Q: What does PBE0@PBE give for Ga5AlP6 [Cm] (-1% biaxial strain in the (001) plane)?
A: The calculated band gap is 2.8 eV.

Q: What does HSE06@PBE give for ordered In0.5Ga0.5S0.5Te0.5 [Pmn21] (remark: doubtful)?
A: The calculated band gap is 1.1 eV.

Task: estimate the PBE+D2 result for NaLi7O4 [P-43m].
Answer: calculated band gap 5.1 eV

Task: estimate the HSE06@PBE result for InAl2P2As [Imm2].
Answer: calculated band gap 1.9 eV